intermetallic SrMg12 [I4/mmm] was studied in r²SCAN, where its bulk modulus B0 equals 36 GPa.
Ca7NiSc16Se32 (calcium nickel scandium selenide) [C2/m] was studied in HSEsol (remark: the magnetic order is undecided), where its maximum local magnetic moment equals 1.60 Bohr magnetons and its magnetisation μ0M equals 0.02 T.
ScTi3N (scandium titanium nitride) [Pm-3m] (spin-unpolarized) was studied in r²SCAN, where its ΔEf equals -0.70 eV/atom.
Within r²SCAN, the (111) surface of Nb3Sb [Pm-3n] is found to have an E_vac − EF of 3.81 eV.
Within r²SCAN, Cu2Si (copper silicide) [P-62m] is found to have a calculated density of 7.13 g/cm³, an energy relative to the most stable decomposition products of 96 meV atom⁻¹, a cohesive energy per atom of 4.12 eV/atom and a N(EF) of 0.22 per eV per atom.
Within r²SCAN, Nb5Ga3 [I4/mcm] is found to have a shear elastic modulus of 85 GPa and an E of 220 GPa.
Within GGA-PBEsol, ZrPtSi (zirconium platinum silicide) [Pnma] is found to have a magnetic moment of 0.00 μB/atom.
A Cl interstitial defect (Cl(i)) in SnGe7 (tin germanide) [P-43m] was studied in r²SCAN, where its relaxation volume of one Cl interstitial equals 33.4 Å³ and its change in total magnetization of the cell upon insertion of one Cl atom equals 0.00 Bohr magnetons.